When BaHg2F6 in #162 is calculated with r2SCAN shifted to the HSE06 gap, the onset of direct absorption at 1 per μm is 4.80 eV, the calculated onset above band gap is 0.66 eV, the onset of direct absorption at 10 per μm is 6.21 eV, the direct absorption at 589 nm is 0.00 per μm and the efficiency of an ideal solar cell 0.5 μm thick by direct absorption is 0.0 %.